Simulation summary

With rev-vdW-DF2, we obtain for COOH adsorbed on Ru(0001) precovered with 1.3 chd per nm² (1.59 nm² cell, chd: 1,3-cyclohexadiene) (remark: this method missed its lab check on clean surfaces; the search may have missed a lower arrangement of the layer; the clean surface's cell may differ in width) a change in adsorption energy relative to the clean surface (positive = weaker binding) of -0.04 eV. With optB88-vdW//rev-vdW-DF2, we obtain for Ir(C2H4)2Cp adsorbed on Ir(111) precovered with 5.6 NH per nm² (1.61 nm² cell) (remark: the same calculation in rev-vdW-DF2 missed its lab check on clean surfaces; the search may have missed a lower arrangement of the layer; it binds differently on the clean surface) a change in adsorption energy relative to the clean surface (positive = weaker binding) of 0.03 eV. Calculations on Ni(CO)<sub>4</sub> adsorbed on the mixed nickel/silicon-terminated (111) face of NiSi already covered with 2.6 N(CH<sub>3</sub>)<sub>2</sub> species per square nanometer (1.16 nm² cell) with RPBE//rev-vdW-DF2 (remark: the same calculation in rev-vdW-DF2 missed its lab check on clean surfaces; an adsorbed state may be short-lived; it binds differently on the clean surface) yield a change in adsorption energy relative to the clean surface (positive = weaker binding) of -0.28 eV. Calculations on SiH3CH3 adsorbed on Si-terminated C54-TiSi2(111) precovered with 4.4 CH3CH(CH3)O per nm² (1.36 nm² cell) with optB88-vdW//rev-vdW-DF2 (remark: the same calculation in rev-vdW-DF2 missed its lab check on clean surfaces; the surface itself rearranges; the layer rearranges into a lower form than its reference; an adsorbed state may be short-lived; the search may have missed a lower arrangement of the layer; it binds differently on the clean surface) yield a change in adsorption energy relative to the clean surface (positive = weaker binding) of 0.14 eV.